DFT results

1. ordered LiCl0.5I0.5 in R-3m, -2.4% biaxial strain in the (10-10) plane: DFT (LDA) lowest optical phonon at the zone centre (negative if imaginary) 75.56 cm⁻¹, mean electronic relative permittivity 4.006
2. ordered GaSe0.5S0.5, ultrathin sheet: r²SCAN+rVV10 (remark: doubtful) ionization energy 6.38 eV